r²SCAN on HSE06 geometries predicts that Ir on Si's site in 4H-SiC (P63mc) (4H polytype, charge 0, spin 1/2, on the hexagonal site of Si, about Cs symmetry, nucleus: Si with 4 C at 1.86 to 1.88 Å, 3.11 Å from the atom with the most spin, mean of 2 alike) has a net spin on the atom (in its Voronoi cell) of 0.030 electrons.